Simulation summary

| crystal | space group | functional | formation enthalpy [eV per atom] |
|---|---|---|---|
| ZrCo2In | Fm-3m | DFT (LDA) | -0.4 |